Simulation summary

Na2Tl2OBr2 (No. 139)
functional: r²SCAN with spin–orbit coupling
valence-band spin splitting: 0.00 meV
valence-band spin-splitting strength α_v: 0.00 eV Å
conduction band spin-splitting energy: 0.00 meV
spin-splitting strength α in the conduction band: 0.00 eV Å

KNaHfF6 (No. 163)
functional: r²SCAN with spin–orbit coupling
valence-band spin splitting: 0.00 meV
valence-band spin-splitting strength α_v: 0.00 eV Å
conduction band spin-splitting energy: 0.00 meV
spin-splitting strength α in the conduction band: 0.00 eV Å

LiCl3 (No. 11)
functional: r²SCAN with spin–orbit coupling
valence-band spin splitting: 0.00 meV
valence-band spin-splitting strength α_v: 0.00 eV Å
conduction band spin-splitting energy: 0.00 meV
spin-splitting strength α in the conduction band: 0.00 eV Å

Tl2SrSnCl6 (R3)
functional: r²SCAN with spin–orbit coupling
valence-band spin splitting: 0.00 meV
conduction band spin-splitting energy: 28 meV
spin-splitting strength α in the conduction band: 0.21 eV Å

CsAuSiSe3 (No. 12)
functional: r²SCAN with spin–orbit coupling
valence-band spin splitting: 0.00 meV
valence-band spin-splitting strength α_v: 0.00 eV Å
conduction band spin-splitting energy: 0.00 meV
spin-splitting strength α in the conduction band: 0.00 eV Å

Li2CeP2 (P-3m1)
functional: r²SCAN with spin–orbit coupling
valence-band spin splitting: 0.00 meV
valence-band spin-splitting strength α_v: 0.00 eV Å
conduction band spin-splitting energy: 0.00 meV
spin-splitting strength α in the conduction band: 0.00 eV Å

Cs3Ta2S11 (No. 14)
functional: r²SCAN with spin–orbit coupling
valence-band spin splitting: 0.00 meV
valence-band spin-splitting strength α_v: 0.00 eV Å
conduction band spin-splitting energy: 0.00 meV
spin-splitting strength α in the conduction band: 0.00 eV Å

Ag2S2O7 (P-1)
functional: r²SCAN with spin–orbit coupling
valence-band spin splitting: 0.00 meV
valence-band spin-splitting strength α_v: 0.00 eV Å
conduction band spin-splitting energy: 0.00 meV
spin-splitting strength α in the conduction band: 0.00 eV Å

Cs2KLuCl6 (No. 225)
functional: r²SCAN with spin–orbit coupling
valence-band spin splitting: 0.00 meV
valence-band spin-splitting strength α_v: 0.00 eV Å
conduction band spin-splitting energy: 0.00 meV
spin-splitting strength α in the conduction band: 0.00 eV Å

Rb2K5O2I3 (No. 139)
functional: r²SCAN with spin–orbit coupling
valence-band spin splitting: 0.00 meV
valence-band spin-splitting strength α_v: 0.00 eV Å
conduction band spin-splitting energy: 0.00 meV
spin-splitting strength α in the conduction band: 0.00 eV Å

SrLaSe2F (No. 129)
functional: r²SCAN with spin–orbit coupling
valence-band spin splitting: 0.00 meV
valence-band spin-splitting strength α_v: 0.00 eV Å
conduction band spin-splitting energy: 0.00 meV
spin-splitting strength α in the conduction band: 0.00 eV Å

C8H7Cl2N3S (No. 2)
functional: r²SCAN with spin–orbit coupling
valence-band spin splitting: 0.00 meV
valence-band spin-splitting strength α_v: 0.00 eV Å
conduction band spin-splitting energy: 0.00 meV
spin-splitting strength α in the conduction band: 0.00 eV Å

ordered Mg0.5Cd0.5S (No. 1)
functional: r²SCAN with spin–orbit coupling
valence-band spin splitting: 10 meV
valence-band spin-splitting strength α_v: 0.09 eV Å
conduction band spin-splitting energy: 0.00 meV

PGO (No. 143)
functional: r²SCAN with spin–orbit coupling
valence-band spin splitting: 0.00 meV
conduction band spin-splitting energy: 64 meV
spin-splitting strength α in the conduction band: 0.38 eV Å

B2 barium monoselenide
functional: r²SCAN with spin–orbit coupling
valence-band spin splitting: 0.00 meV
valence-band spin-splitting strength α_v: 0.00 eV Å
conduction band spin-splitting energy: 0.00 meV
spin-splitting strength α in the conduction band: 0.00 eV Å

Y3NbO7 (P-1)
functional: r²SCAN with spin–orbit coupling
valence-band spin splitting: 0.00 meV
valence-band spin-splitting strength α_v: 0.00 eV Å
conduction band spin-splitting energy: 0.00 meV
spin-splitting strength α in the conduction band: 0.00 eV Å